Computed values

Crystal & Symmetry & System & Method & Remark & ΔH_f [eV per atom] \\
\hline
orthorhombic NbAu & Pnma & - & PET-OMat-S (machine-learned potential) & - & -0.05 \\
Au6InSn2 & C2/m & - & BEEF-vdW & doubtful: it includes the strain energy of another functional's geometry & -0.03 \\
hexagonal V3Nb3Ge2Si & P-62m & - & PBEsol & - & -0.52 \\
hexagonal MnFe & P-6m2 & P-6m2 order with 56% unlike pairs & PBEsol & - & 0.04 \\